crystal  space group  system  observed  method  remark  result
GaSb  -  sheet, two layers, parallel, Sb over Sb  -  rev-vdW-DF2  -  work function 4.52 eV
orthorhombic AuAgIn2  Pmma  -  -  LAK  doubtful: it includes the strain energy of another functional's geometry  energy of formation -0.02 eV/atom
orthorhombic TiCoPtAl  Pmmm  -  -  SCAN  doubtful: the average over energy may be far from the value at the Fermi level itself, and can even change the other way  density of states within about 0.4 eV of the Fermi level 0.772 states/eV per atom
trigonal germanium(IV) selenide  P-3m1  -  GeSe2 (phase not stated): formation enthalpy -93.2 kJ/mol (298.15 K)  optB86b-vdW  doubtful: it includes the strain energy of another functional's geometry  energy of formation -0.15 eV/atom
orthorhombic TiTaSi4  F222  -  -  PBE  -  volume 14.4 Å³/atom
moly disulfide  -  two-dimensional crystal, 2L, θ = 180°, S atop S  -  LDA  -  calculated band gap 1.49 eV
Nb2TiVSi4  Pmm2  -  -  PBEsol  -  lattice constant a 3.270 Å; lattice constant b 7.792 Å; lattice constant c 4.603 Å; density 5.619 g/cm³; mean distance to the nearest neighbour 2.557 Å; mean distance from Nb to its 10 nearest neighbours 2.733 Å
boron monophosphide  -  two-dimensional crystal  -  LDA  -  ionization energy 5.27 eV